Calculated properties

Task: estimate the DFT (r2SCAN) result for LiB4F13 (space group P1).
Answer: crystal density 1.94 g cm⁻³, energy above the convex hull of competing phases 12 meV/atom and atomisation energy per atom 5.14 eV per atom

Task: estimate the DFT (r2SCAN) result for RbCuCl2F (space group C2/c).
Answer: crystal density 3.36 g cm⁻³, energy above the convex hull of competing phases 25 meV/atom and atomisation energy per atom 3.31 eV per atom

Q: What does DFT (r2SCAN) give for Cs4NiO2Br3 (space group P-1)?
A: The crystal density is 3.84 g cm⁻³, the energy above the convex hull of competing phases is 49 meV/atom and the atomisation energy per atom is 3.40 eV per atom.

Task: estimate the r2SCAN+rVV10 result for Li2ScInBr6 (space group P21).
Answer: crystal density 3.94 g cm⁻³, energy above the convex hull of competing phases 40 meV/atom and atomisation energy per atom 3.48 eV per atom